Computed values

Hf₂Fe₅SiB₂ (P4/mbm)
functional: r²SCAN
local magnetic moment on Hf: -0.08 μB
local magnetic moment on B: -0.05 μB

KCuCo₃O₈ (C2/m)
functional: r²SCAN+U
local magnetic moment on Cu: -0.94 μB

Y₁₂Co₆Pt (Im3̄)
functional: r²SCAN
local magnetic moment on Y: 0.14 μB
local magnetic moment on Co: -0.92 μB
local magnetic moment on Pt: 0.05 μB

CoPt₂ (I4₁/amd)
functional: r²SCAN
local magnetic moment on Co: 2.28 μB

CsRbEu₂Bi₂ (P4mm)
functional: r²SCAN+rVV10
local magnetic moment on Eu: 6.94 μB

PuTiCl₆ (C2/m)
functional: r²SCAN+U+rVV10
local magnetic moment on Pu: 4.72 μB
local magnetic moment on Ti: 0.84 μB

CaNp(PO₄)₂ (C2)
functional: r²SCAN
local magnetic moment on Np: 2.66 μB

Ca₁₅NiIr₄O₂₄ (P2)
functional: r²SCAN+U
local magnetic moment on Ni: -1.66 μB